Calculated properties

HfZr2S2Te2Se2 (Cm) by r2SCAN+D3(BJ) → mass per unit volume 5.821 g/cm3, mean distance to the closest neighbouring atom 2.649 angstrom, unit-cell edge length a 14.40 angstrom, b-axis lattice constant 3.772 angstrom, c-axis lattice parameter 9.211 angstrom, lattice angle β of the conventional cell 107.2 °
CoRuSc₂ (P4/mmm) by DFT (PBEsol) → volume per atom 15.2 Å³/atom
Ca₂Ga₄InPt₃ (P4̄m2), neutral antisite Pt on the Ga sublattice (Pt_Ga) (site 1 of 3), 30-atom cell, from the pure elements by hybrid DFT (HSE06) (remark: doubtful: it includes the strain energy of another functional's geometry) → formation enthalpy 0.73 eV
Li (lithium metal), (0001) film, about 15 Å thick, with Ag for the outermost Li by DFT (PBEsol) → calculated Eg 0.00 eV